optB88-vdW//r2SCAN+rVV10 predicts that the reaction O-H* + Ru(tmm)(CO)3 → O-Ru(CO)3(tmm·H)* (Ru(tmm)(CO)3 = tricarbonyl(trimethylenemethane)ruthenium) at a full inhibitor layer of HCOOH (bound by HCOOH + OH* → CHO2* + H2O; 1.4 per nm²), less one molecule per cell, on methylated a-SiO₂ representing SiOCH, with surface densities of 2.8 nm⁻² for Si-CH₃ and 1.4 nm⁻² for OH (1.45 nm² periodic slab model) (remark: not checked against measurements; one patch of a glass that a learned potential made; the slab may have a lower form) has an apparent barrier (transition state vs. separated reactants) of 1.88 eV, an activation energy Ea referenced to the adsorbed state of 2.56 eV, an inhibitor-induced shift in transition-state energy (inhibited minus uninhibited surface, each at its best site) of 1.66 eV and an energy change of reaction from isolated reactants to adsorbed products of 0.89 eV.